Simulation summary

transition-state theory on r2SCAN+rVV10 predicts that the etch step (*Si)(*SiF)SiF2 + HF(g) → (*Si)SiF3 + *SiHF (HF breaking the Si-Si chain bond; once the site has reacted with 1 F2) on fluorine-terminated silicon (110) with one Si-F bond per top-layer atom (1.25 nm² cell) (remark: this method missed its lab check on barriers) has a log₁₀ of the barrier-crossing rate (s⁻¹ per free site) from the gas phase at 25 °C and 1 Torr of -16.7, a log₁₀ of the barrier-crossing rate (s⁻¹ per free site) from the gas phase at 250 °C and 1 Torr of -8.4, a log₁₀ of the barrier-crossing rate (s⁻¹ per free site) from the gas phase at 600 °C and 1 Torr of -4.0, a log₁₀ of the surface reaction rate constant k (s⁻¹) from the adsorbed state at 25 °C of -12.0, a log₁₀ of the surface reaction rate constant k (s⁻¹) from the adsorbed state at 250 °C of -1.8 and a log₁₀ of the surface reaction rate constant k (s⁻¹) from the adsorbed state at 600 °C of 3.5.

transition-state theory on r2SCAN+rVV10 predicts that the etch step (*O)2SiF2 + HBr(g) → (*O)SiBrF2 + *OH (HBr breaking the Si-O back bond; once the site has reacted with 1 HF) on α-cristobalite SiO2(101) with 4.9 single silanols per nm² (1.63 nm² cell) (remark: this method missed its lab check on barriers) has a log₁₀ of the barrier-crossing rate (s⁻¹ per free site) from the gas phase at 25 °C and 1 Torr of -17.2, a log₁₀ of the barrier-crossing rate (s⁻¹ per free site) from the gas phase at 250 °C and 1 Torr of -9.1, a log₁₀ of the barrier-crossing rate (s⁻¹ per free site) from the gas phase at 600 °C and 1 Torr of -4.6, a log₁₀ of the surface reaction rate constant k (s⁻¹) from the adsorbed state at 25 °C of -13.8, a log₁₀ of the surface reaction rate constant k (s⁻¹) from the adsorbed state at 250 °C of -2.8 and a log₁₀ of the surface reaction rate constant k (s⁻¹) from the adsorbed state at 600 °C of 3.1.